[LDA (VWN)] alpha-Cr: density of states within about 0.2 eV of the Fermi energy = 0.711 states/eV per atom, average vF = 5.373 10⁵ m/s
[HSE06@PBE] GaInO3(0001) slab in R-3, 14.0 Å thin film: electron affinity = 3.85 eV
[PBE+D3(BJ)] ClPSi in P1, Te atom occupying a Cl lattice site (TeCl), substituted fraction x = 1/10: calculated largest spacing between adjacent energy levels near the Fermi level = 0.426 eV, calculated HOMO-LUMO energy gap ΔEHL = 0.000 eV
[PBE] CoNiSi4 in P4/mmm, neutral Co vacancy, 24-atom cell, from the pure elements: ΔEf = 3.09 eV
[mBJ] Al2O3 in R3m, Cd atom occupying an Al lattice site (CdAl) (5-fold site), substituted fraction x = 1/14: net spin magnetic moment per cell = 1 μB, maximum spin magnetic moment on a single atom = 0.408 μB
[PBEsol] ZrO2 in P42/nmc: calculated largest spacing between adjacent energy levels near the Fermi level = 3.972 eV, calculated HOMO-LUMO energy gap ΔEHL = 3.972 eV; vs observed: band gap 5.8 eV (tetragonal)
[PET-OMAD-S+D3(BJ) (machine-learned potential)] Br3I5Mg4 in Cm: Hill-averaged shear modulus GH = 14.56 GPa, Young's modulus E in the Hill approximation = 36.41 GPa, highest zone-center phonon frequency of the computed cell = 284.0 cm⁻¹, energy of mixing ΔE_mix (reference states: MgBr2 and MgI2, both in space group P-3m1) = 11.68 meV per atom, Poisson's ratio (Hill) = 0.251
[GFN1-xTB (tight binding)] CSi7 in Amm2: density of states within about 0.4 eV of the Fermi energy = 0.173 states/eV per atom